Mn3Al2Sn in Cmmm was studied in rVV10, where its density of states within about 0.2 eV of the Fermi level equals 0.572 states/eV per atom, its spin polarisation near the Fermi level equals -40.36 %, its largest spin moment on one atom equals 2.371 μB, its magnetocrystalline anisotropy (positive for an easy axis) equals -0.090 meV/atom, its magnetocrystalline anisotropy per volume (positive for an easy axis) equals -0.994 MJ/m³ and its orbital moment of the most magnetic element equals 0.027 μB.

Within M06-SX, ordered Rb0.5K0.5PbP in P3m1 is found to have a calculated band gap of 0.89 eV.

MgCd3ZnS3Se2 in P1 (P1 order with 47% unlike pairs) was studied in r2SCAN meta-GGA (remark: doubtful), where its hole mass (harmonic mean over directions) equals 0.442 m_e.

cubic perovskite TiLaO3 was studied in r2SCAN meta-GGA, where its lowest optical phonon at the zone centre (negative if imaginary) equals 73.01 cm⁻¹.

Ba2SnTiO6 in Fm-3m (-4.5% uniaxial strain along [110]) was studied in HSE06 hybrid DFT, where its volume equals 13.0 Å³ per atom.

KScBi2O6 in R3 (ordered, space group R3, 50% unlike pairs) was studied in HSE06 hybrid DFT, where its energy relative to the R3 order with 100% unlike pairs equals -6.353 meV/atom.

Within PET-OMat-S+D3(BJ) (machine-learned potential), RbAlS2 in C2/c is found to have a volume of 27.5 Å³ per atom.

Within SevenNet-0 (machine-learned potential), CdZn3S2Te2 in R3m (remark: without LO-TO splitting) is found to have a highest zone-center phonon of 284 cm⁻¹.